Computed values

According to HSEsol, Y2Co5P2 (space group P4/mmm, #123) has a calculated bandgap of 0.00 eV.

According to LDA, 4H-GeC (uniaxial strain ε = -1.5% along [0001]) has a m_h* (harmonic average over directions) of 0.424 m₀.

At the PBEsol level, Mn3Cu2IrSi6 (space group C2/m, #12) shows an elastic-constant Debye temperature T_D of 423.1 K.

According to HSE06, Sn4TeS7 (space group R3m, #160) (in the unit cell of Mo4TeS7) has a calculated bandgap of 0.00 eV.

According to r2SCAN+D3(BJ), C10H6Cl2N2S2 (space group P-1, #2) (pressure: 3 GPa) has a m_h* (harmonic average over directions) of 3.504 m₀.

According to HSE06+BSE, InAlCl6 (space group C2, #5) (uniaxial strain ε = +0.5% along [100]) has a binding energy of the lowest zero-momentum exciton of 1.295 eV, a spectral position of the lowest-energy bright exciton of 4.280 eV, an energy at which optical absorption first reaches 10 per micrometre of 4.232 eV, a reflectivity R(λ = 589 nm) of 10.07 % and an index of refraction n for 589 nm light of 1.930.

According to HISS, Sc4TiCd5 (space group P4/mmm, #123) has an electronic density of states near the Fermi level (within about 0.2 eV) of 0.466 states/eV per atom, a spin polarization ratio near the Fermi energy of -5.89 % and a maximum spin magnetic moment on a single atom of 1.248 μB.

According to MACE-MPA-0 (machine-learned potential), Hg6S3Se2Te (space group R3m, #160) has a heat of formation of -0.15 eV/atom.